Simulation summary

Q: What does DFT (r2SCAN) give for Cd₂Sn₂SSe₂Te in Pmm2, No. 25?
A: The mean density of states in a window of roughly ±0.2 eV centred on E_F is 0.181 states/eV per atom.

Task: estimate the DFT (r2SCAN) result for YPdCd4 in F-43m (on the lattice of YPdAu4).
Answer: mean density of states in a window of roughly ±0.2 eV centred on E_F 0.628 states/eV per atom, ħω_p (directional average) 3.611 eV and (ρλ)_avg over directions 15.36 10⁻¹⁶ Ω m²